Computed values

compound  system  method  remark  result
adsorbed CH3CHO on Mo(110)  -  rev-vdW-DF2  this method missed its lab check  surface binding energy of the adsorbate, E_b (negative if bound) -2.13 eV; formation energy (gas-phase references: CH4, H2O, H2) 0.42 eV
adsorbed C2H2 on W(110)  -  r2SCAN+rVV10//rev-vdW-DF2  the same calculation in rev-vdW-DF2 missed its lab check  surface binding energy of the adsorbate, E_b (negative if bound) -5.02 eV; ΔE_f [CH4(g)/H2(g) reference] -0.11 eV
HNEt2 adsorbed on bare Ge(100), with buckled dimers (p(2×2))  molecularly adsorbed at 0.78 per nm²  RPBE-D3//r2SCAN+rVV10  the same calculation in r2SCAN+rVV10 missed its lab check  adsorption energy, negative when adsorption is favourable -1.20 eV
Hf(NEtMe)4 adsorbed on bare Pt(111)  molecularly adsorbed at 0.60 per nm²  r2SCAN+rVV10  this method missed its lab check  adsorption energy, negative when adsorption is favourable -4.35 eV